Simulation summary

- tetragonal CaHgTi₂O₆ (P4₂/nmc, #137), gap: G0W0, wavelength: 633, pitch: 285, height: 316: Meep, on r2SCAN with the gap of G0W0@r2SCAN efficiency of a flat lens's zone at 633 nm 56 %